Calculated properties

| Crystal | Case | Method | Remark | ⁹¹Zr quadrupole coupling constant CQ [MHz] |
|---|---|---|---|---|
| monoclinic zirconium(IV) oxide | pair made of a Sc substitutional on Zr and the O vacancy, charge 0, spin 1/2, on the O site with 3 Zr at a mean 2.09 Å, about C1 symmetry, nucleus: Zr with 7 O at 2.06 to 2.27 Å, 3.4 Å from the atom with the most spin | PBEsol on HSE06 geometries | not checked against measurements | -26.7 |